Crystal, Theory, Remark, "top of the proposed energy profile, with the gas-phase reactant as the zero of energy [eV]"
MoOCl₃* dissociation to MoOCl₂* + Cl* at the (111) surface of molybdenum, rev-vdW-DF2, "this method missed its lab check; it probably has a faster way to split; no saddle, as the path falls straight to the products; a reactant or product has no intact minimum; further bonds break past the saddle", -6.23